{"formula": "Ni15RhAl4", "sg": "P4/mmm", "xc": "r²SCAN", "Ni–Al nearest-neighbor distance [Å]": 2.48, "shortest Ni–Ni distance [Å]": 2.49, "Ni–Rh nearest-neighbor distance [Å]": 2.50}
{"formula": "hexagonal Sc3Ru2PdGa3", "sg": "P-62m", "xc": "r²SCAN", "Pd–Ga nearest-neighbor distance [Å]": 2.61, "Ru–Ga nearest-neighbor distance [Å]": 2.62, "Sc–Ru nearest-neighbor distance [Å]": 2.77}